DFT results

- trigonal Fe₂Co₃Ge (space group P3̄m1), (101̄0) facet, 13.8 Å thick film: PBEsol density of states within about 0.2 eV of the Fermi level 0.818 states/eV per atom, spin polarisation near the Fermi level -50.13 %, largest spin moment on one atom 2.833 μB
- Au₄Ag₅In, (100) surface slab, roughly 7 angstroms thick, using the ordered phase's crystallographic axes: TM work function 4.32 eV
- tetragonal Mn₂FeGaC (space group P4/mmm), neutral V_Fe, supercell size: 30 atoms: EV93 density of states within about 0.4 eV of the Fermi level 0.763 states/eV per atom, spin polarisation near the Fermi level -21.87 %, net spin moment of the cell 42.5 μB, largest spin moment on one atom 3.022 μB
- orthorhombic Ti₃Pt₂NiSi₃ (space group Imm2), (010) facet, 12.2 Å thick film: HISS (remark: doubtful: it includes the strain energy of another functional's geometry) surface energy 2.42 J/m2
- tetragonal Pt₂Pd₃Cu (space group P4/mmm): MACE-MPA-0 (machine-learned potential) volume 14.9 Å³/atom
- Y₃Pt₂Ni, (110) surface slab, thickness ≈ 12 Å, indexed as {110} in the underlying cubic cell: HSE06 density of states within about 0.2 eV of the Fermi level 0.480 states/eV per atom
- ZnO (space group I4/m), (110) surface, 11.6 Å film: r²SCAN ionization potential 6.03 eV [observed: ZnO (P63mc): ionisation energy 7.47 eV (valence band maximum relative to vacuum)]
- tetragonal Cs₂Ga₃ (space group I4/mmm), (101) facet, 5.8 Å thick film: r²SCAN electron affinity 0.99 eV
- orthorhombic Mg₄La₂PdPt (space group Amm2): SevenNet-l3i5 (machine-learned potential) volume 23.8 Å³/atom
- orthorhombic Y₂PdGe (space group Amm2): r²SCAN lattice constant a 4.290 Å, lattice constant b 3.924 Å, lattice constant c 10.86 Å, density 6.481 g/cm³, mean distance to the nearest neighbour 2.874 Å, shortest distance between two atoms 2.775 Å
- cubic CuBC₄N₄ (copper(I) tetracyanoborate) (space group P4̄3m), Zn_N, 1 of 16 replaced: HSE06 theoretical widest gap near the Fermi level 1.458 eV, theoretical gap between filled and empty levels 1.458 eV, net spin moment of the cell 1 μB, largest spin moment on one atom 0.741 μB
- BaCaZn (space group I4mm), (110) surface, 13.6 Å film: r²SCAN mean distance to the nearest neighbour 3.202 Å, distance between the film's outermost nuclei 11.66 Å, shortest distance between two atoms 3.039 Å
- tetragonal Al₂CO (aluminum monoxycarbide) (space group I4̄2d), (110) facet, 7.8 Å thick film: GAM theoretical band gap 1.14 eV
- TiCuAgF8 (space group P3m1): PBEsol density of states within about 0.4 eV of the Fermi level 0.583 states/eV per atom, spin polarisation near the Fermi level -15.14 %, largest spin moment on one atom 0.189 μB
- rhombohedral BaMg₂Au (space group R3m), (112̄0) facet, 4.8 Å thick film: r²SCAN+SOC work function 2.56 eV
- ScO2 (space group C2/m), Lu substituting for Sc, 1 in 8: WC (remark: doubtful: it includes the strain energy of another functional's geometry) substitution energy 0.14 eV
- hexagonal Zr₄GeC₂As (space group P6̄m2), (112̄0) facet, 6.7 Å thick film: HSE06 work function 3.18 eV
- monoclinic Zr₈N₂O (space group C2/m), (010) facet, 11.5 Å thick film: HSE12s (remark: doubtful: it includes the strain energy of another functional's geometry) surface energy 2.24 J/m2
- orthorhombic Nb₃W₁₃ (space group Amm2): SG4 density of states within about 0.4 eV of the Fermi level 0.424 states/eV per atom
- triclinic TaW₃S₅Se₃ (space group P1), neutral Se_S (site 2 of 5), supercell size: 24 atoms: GFN1-xTB (tight binding) density of states within about 0.4 eV of the Fermi level 0.283 states/eV per atom
- hexagonal CuIn (space group P6₃/mmc), Ge_In, 1 of 12 replaced: N12 (remark: doubtful: it includes the strain energy of another functional's geometry) substitution energy 0.12 eV
- monoclinic Sc₄PAsBi₂ (space group P2/m), neutral V_Bi (site 2 of 2), supercell size: 32 atoms: PBEsol density of states within about 0.4 eV of the Fermi level 0.461 states/eV per atom
- CaO4Cl2 (space group Ccce): rMS-RPBEl theoretical band gap 3.39 eV
- orthorhombic LiO₃ (lithium ozonide) (space group Imm2), (010) facet, 12.4 Å thick film: HSE06 density of states within about 0.2 eV of the Fermi level 0.136 states/eV per atom
- monoclinic InAl₂P₃ (space group Cc), (010) facet, 11.9 Å thick film: r²SCAN+D4 ionization potential 5.75 eV
- monoclinic InVO4 (space group C2/m), Cd substituting for In (site 1 of 2), 1 in 4: PBEsol theoretical widest gap near the Fermi level 2.823 eV, theoretical gap between filled and empty levels 0.000 eV
- orthorhombic Y₃RhPd₂In₂Sn (space group Amm2), (010) facet, 13.2 Å thick film: r²SCAN mean distance to the nearest neighbour 2.793 Å, distance between the film's outermost nuclei 11.45 Å, shortest distance between two atoms 2.683 Å
- rhombohedral MgPb₃S₂Se₂ (space group R3̄m): HSE06 lattice constant a 4.142 Å, lattice constant c 41.35 Å, density 7.038 g/cm³, mean distance to the nearest neighbour 2.916 Å, shortest distance between two atoms 2.744 Å
- ZrNiSi2 (space group Cmcm), Co substituting for Ni, 1 in 8: MACE-MPA-0 (machine-learned potential) substitution energy 0.07 eV
- Hg3SSe2 (space group Cmc21): PET-OMat-S+D3(BJ) (machine-learned potential) shear modulus (Hill average) 13.06 GPa, Young's modulus (Hill average) 36.00 GPa, Poisson's ratio (Hill average) 0.379, longitudinal speed of sound in a polycrystal 2.940 km/s, transverse speed of sound in a polycrystal 1.299 km/s, elastic Debye temperature 143.2 K
- VMo4Ge3 (space group I4/mcm), (101) surface, 4.3 Å film: PBEsol surface energy 1.90 J/m2
- tetragonal BaSrCu₂S₂F₂ (space group P4mm), neutral V_S (site 2 of 2), supercell size: 32 atoms: r²SCAN mean outward shift of the defect site's first shell of neighbours -0.260 Å, largest shift of a host atom 0.286 Å